1. AgCuTiTe3 in C2/m: HSE06 computed band gap 0.53 eV